First-principles data

Crystal, Symmetry, Case, Method, Remark, γ_surf [J m-2]
(112̄1)-oriented Ir₃LaNi₂ surface, "P6/mmm, hexagonal", non-spin-polarized, r2SCAN meta-GGA, -, 2.13
(001)-oriented CaNaSiTe₃ surface, "C2/m, monoclinic", -, r2SCAN meta-GGA, -, 0.22
(201)-oriented GeHfZr₂ surface, "P4₂/n, tetragonal", -, r2SCAN meta-GGA, -, 1.95
(101̄4)-oriented CuMg₂Ni₃ surface, "R3̄m, rhombohedral", non-spin-polarized, r2SCAN meta-GGA, -, 1.78
(011̄3)-oriented As₆Sn₅ surface, "P3̄m1, trigonal", -, r2SCAN meta-GGA, -, 0.20
(301)-oriented Ni₂Si₃Zr₃ surface, "Pnma, orthorhombic", non-spin-polarized, r2SCAN meta-GGA, -, 1.72
(110)-oriented yttrium tungstate surface, "P2₁3, cubic", -, r2SCAN meta-GGA, perhaps lowered by a distortion, 0.68
TbCoGe2, Cmcm, "(130) surface, no spin", r2SCAN meta-GGA, -, 1.37
(021)-oriented AgAuSe surface, "C2/m, monoclinic", -, r2SCAN meta-GGA, -, 0.34
(101̄2)-oriented B₅BeTa₃ surface, "R32, rhombohedral", -, r2SCAN meta-GGA, -, 2.45
(261̄)-oriented Cr₄Mo₄Re₄Si₂₃ surface, "C2, monoclinic", non-spin-polarized, r2SCAN meta-GGA, may be polar, 2.13
(310)-oriented AlFe₂Pt₃ surface, "C2/m, monoclinic", -, r2SCAN meta-GGA, -, 1.67
(010)-oriented Cu₆IrO₈ surface, "Immm, orthorhombic", -, r2SCAN meta-GGA, -, 1.12
(101̄2)-oriented LiScTe₂ surface, "P3m1, trigonal", -, r2SCAN meta-GGA, -, 0.33
(321)-oriented AuNb₆Pd surface, "Pm3̄, cubic", -, r2SCAN meta-GGA, -, 2.40
(022̄1)-oriented LaO₆ScSiSr surface, "R3, rhombohedral", -, r2SCAN meta-GGA, -, 1.20